Calculated properties

When the reaction Ru(dmbd)(CO)3 → RuC9H10O3* (in which the surface's O-H bond parts; Ru(dmbd)(CO)3 = tricarbonyl(2,3-dimethylbutadiene)ruthenium) on OH-terminated monoclinic HfO<sub>2</sub>(-111) (2.3 terminal and 2.3 bridging OH nm⁻²) (1.31 nm² cell) is calculated with r²SCAN+rVV10, the Bader charge on the reacting O atom in the transition state is -1.23 e, the Bader charge on the reacting H atom in the transition state is 0.65 e and the Bader charge on the reacting C atom in the transition state is 1.03 e.